DFT-r2SCAN gives HfSn2 in No. 139 (using the NbSn2 cell parameters) a DOS near EF (about ±0.2 eV) of 0.751 states/eV per atom, an avg. Fermi velocity vF of 5.704 10⁵ m/s, a direction-averaged Drude plasma frequency of 6.354 eV, an unscreened plasma energy in the basal plane of 6.432 eV, an intraband plasma frequency ωp (E ∥ c) of 6.194 eV and a ⟨ρλ⟩ (orientational average) of 8.930 10⁻¹⁶ Ω m².

r²SCAN+rVV10 predicts that PtRu2Sc3 in No. 65 (using the Sc3Ru2Ni cell parameters) has a DOS near EF (about ±0.2 eV) of 0.393 states/eV per atom.

rVV10 gives Al5IrNi2Ru2 in No. 99 (uniaxially strained by -3% along [100]) a DOS near EF (about ±0.2 eV) of 0.445 states/eV per atom.

DFT-HSE06 gives LuC8 in P6/mmm (on the lattice of LaC8) a DOS near EF (about ±0.2 eV) of 0.218 states/eV per atom.

optPBE-vdW predicts that Ba2Cu3Se5 in Cmmm has a DOS near EF (about ±0.2 eV) of 0.386 states/eV per atom.

DFT-HSE06 predicts that Mo4Re2TaTi in No. 166 has a DOS near EF (about ±0.2 eV) of 0.310 states/eV per atom.

DFT-HSE06 predicts that Cu5Ta in No. 123 has a DOS near EF (about ±0.2 eV) of 0.444 states/eV per atom.

DFT-r2SCAN gives Ag4FH3 in No. 139 a DOS near EF (about ±0.2 eV) of 0.046 states/eV per atom.

DFT-HSE06 predicts that Ag3TaZn2 in No. 123 has a DOS near EF (about ±0.2 eV) of 0.344 states/eV per atom.

DFT-PBEsol predicts that AuIn2Rh in No. 123 (using the IrRhIn2 cell parameters) has a DOS near EF (about ±0.2 eV) of 0.380 states/eV per atom, an avg. Fermi velocity vF of 7.811 10⁵ m/s, a direction-averaged Drude plasma frequency of 6.595 eV, an unscreened plasma energy in the basal plane of 7.036 eV, an intraband plasma frequency ωp (E ∥ c) of 5.609 eV and a ⟨ρλ⟩ (orientational average) of 9.867 10⁻¹⁶ Ω m².

r²SCAN+D3(BJ) gives S2SnTe2Zr in No. 156 (uniaxially strained by +0.75% along [11-20]) a DOS near EF (about ±0.2 eV) of 0.154 states/eV per atom, an E_strain of 0.300 meV per atom and a stress along the uniaxial loading direction (positive for tension) of 0.528 GPa.

DFT-PBEsol predicts that CSiSn in No. 164 (uniaxially strained by -3% along [1-100]) has a DOS near EF (about ±0.2 eV) of 0.144 states/eV per atom, an E_strain of 8.538 meV per atom and a stress along the uniaxial loading direction (positive for tension) of -5.253 GPa.

DFT-r2SCAN gives GePb5C2 in R3m a DOS near EF (about ±0.2 eV) of 0.284 states/eV per atom.

GAM predicts that TiTaGaC in P-3m1 (-1.5% biaxial strain in the (0001) plane) has a DOS near EF (about ±0.2 eV) of 0.266 states/eV per atom, an E_strain of 7.810 meV per atom and a mean in-plane stress σ∥ (positive = tensile) of -6.005 GPa.

DFT-r2SCAN predicts that MnPb2 in No. 140 has a DOS near EF (about ±0.2 eV) of 0.517 states/eV per atom and a max. atomic spin moment ms of 4.198 μ_B.

r²SCAN+rVV10 gives GeN2PTi4 in No. 187 a DOS near EF (about ±0.2 eV) of 0.419 states/eV per atom.

PBEsol+D3 gives AsAu2BiCa2 in No. 156 a DOS near EF (about ±0.2 eV) of 0.097 states/eV per atom.

DFT-PBEsol gives InGaPSb in P3m1 (-3% biaxial strain in the (0001) plane) a DOS near EF (about ±0.2 eV) of 0.231 states/eV per atom, an avg. Fermi velocity vF of 4.142 10⁵ m/s, an E_strain of 15.16 meV per atom and a mean in-plane stress σ∥ (positive = tensile) of -2.925 GPa.

v2-sregTM gives B2FeLa2NiRh4 in No. 139 a DOS near EF (about ±0.2 eV) of 0.544 states/eV per atom, a spin polarisation near the Fermi level of -83.17 % and a max. atomic spin moment ms of 2.019 μ_B.

AM05 predicts that AlNbRu2 in No. 225 (uniaxially strained by +1% along [111]) has a DOS near EF (about ±0.2 eV) of 0.082 states/eV per atom, an E_strain of 1.335 meV per atom and a stress along the uniaxial loading direction (positive for tension) of 3.038 GPa.

DFT-r2SCAN predicts that As2CuSr2Zn in No. 187 has a DOS near EF (about ±0.2 eV) of 0.412 states/eV per atom, a direction-averaged Drude plasma frequency of 2.700 eV, an unscreened plasma energy in the basal plane of 3.271 eV, an intraband plasma frequency ωp (E ∥ c) of 0.686 eV, a ⟨ρλ⟩ (orientational average) of 28.57 10⁻¹⁶ Ω m² and a ρ0λ within the basal plane of 19.52 10⁻¹⁶ Ω m².

WC predicts that ordered Ba0.5Ca0.5CdAg in No. 164 has a DOS near EF (about ±0.2 eV) of 0.621 states/eV per atom.

r²SCAN+D3(BJ) gives ordered ZrS1.5Se0.5 in No. 156 (using the Mo2S3Se cell parameters) a DOS near EF (about ±0.2 eV) of 0.358 states/eV per atom.

DFT (LDA) predicts that Ta5W in No. 164 has a DOS near EF (about ±0.2 eV) of 1.065 states/eV per atom.

optB88-vdW gives cobalt monosilicide (CoSi) in No. 62 (biaxially strained by +2.4% in the (001) plane, cell otherwise fixed) a DOS near EF (about ±0.2 eV) of 0.738 states/eV per atom, an E_strain of 17.46 meV per atom and a mean in-plane stress σ∥ (positive = tensile) of 9.132 GPa.

vdW-DF3-opt1 gives PdPt2Si in No. 69 (using the Pt2PdAl cell parameters) a DOS near EF (about ±0.2 eV) of 0.252 states/eV per atom.

AM05 gives C3TaTiW in No. 174 a DOS near EF (about ±0.2 eV) of 0.921 states/eV per atom.

vdW-DF-cx gives CuIrSi2Zn4 in No. 187 a DOS near EF (about ±0.2 eV) of 0.281 states/eV per atom.

DFT-r2SCAN gives Ag4ZnCuAl2 in Cmmm a DOS near EF (about ±0.2 eV) of 0.221 states/eV per atom.

DFT (LDA) predicts that AsCu3Se2Te2 in No. 5 (uniaxially strained by +1% along [001]) has a DOS near EF (about ±0.2 eV) of 0.407 states/eV per atom.

DFT-r2SCAN gives Hf2MoAg in P4/mmm a DOS near EF (about ±0.2 eV) of 0.749 states/eV per atom, an avg. Fermi velocity vF of 4.349 10⁵ m/s, a direction-averaged Drude plasma frequency of 4.761 eV, an unscreened plasma energy in the basal plane of 4.617 eV, an intraband plasma frequency ωp (E ∥ c) of 5.039 eV and a ⟨ρλ⟩ (orientational average) of 10.97 10⁻¹⁶ Ω m².

AM05 gives NbPdS2 in No. 166 a DOS near EF (about ±0.2 eV) of 0.298 states/eV per atom and an avg. Fermi velocity vF of 4.985 10⁵ m/s.